crystal & space group & system & functional & remark & result \\
\hline
ThCr2Si2-type BaRh2As2 & I4/mmm & (101) surface, 7.7 Å film & r2SCAN+rVV10 & - & density of states N(E) averaged over approximately E_F ± 0.2 eV 0.247 states/eV per atom \\
bcc Fe & Im-3m & (001) surface, 7.1 Å film & GGA-PBE & doubtful & density of states N(E) averaged over approximately E_F ± 0.2 eV 1.083 states/eV per atom \\
orthorhombic Co1 Ni1 Si2 & Pmc21 & (010) face, 17.2 Å thick film & GGA-PBEsol & - & density of states N(E) averaged over approximately E_F ± 0.2 eV 0.416 states/eV per atom \\
orthorhombic Ge1 Ir1 & Pnma & (010) face, 3.6 Å thick film & GGA-PBEsol & - & density of states N(E) averaged over approximately E_F ± 0.2 eV 0.649 states/eV per atom \\
rhombohedral Hg1 S2 Ta1 & R-3m & - & GGA-PBEsol & - & density of states N(E) averaged over approximately E_F ± 0.2 eV 0.384 states/eV per atom; mean magnitude of the group velocity on the Fermi surface 5.544 10⁵ m/s \\
trigonal Li1 Ni1 S1 Se1 & P3m1 & (11-20) face, 6.9 Å thick film & GGA-PBEsol & - & density of states N(E) averaged over approximately E_F ± 0.2 eV 0.516 states/eV per atom \\
orthorhombic Ge1 Hf1 Ni1 Si1 & Pmn21 & - & GGA-PBEsol & - & density of states N(E) averaged over approximately E_F ± 0.2 eV 0.326 states/eV per atom \\
HfTiSi4 & Amm2 & (010) surface, 3.6 Å film & optB88-vdW & - & density of states N(E) averaged over approximately E_F ± 0.2 eV 0.885 states/eV per atom \\